Simulation summary

B2 Mn1 Mo2 in P4/mbm; r²SCAN; site magnetic moment (max.) 2.75 Bohr magnetons; spontaneous magnetization 0.00 T; absolute spin polarisation at the Fermi level 0.00 %; magnetic energy difference ΔE = E_other − E_FM (lowest-energy other order) -20 meV per magnetic atom
Np2C3 in I-43d; r²SCAN; site magnetic moment (max.) 3.00 Bohr magnetons; spontaneous magnetization 0.00 T; absolute spin polarisation at the Fermi level 0.00 %; magnetic energy difference ΔE = E_other − E_FM (lowest-energy other order) -16 meV per magnetic atom; vs observed: saturation moment per atom 0.32 μB (Pu2C3 type)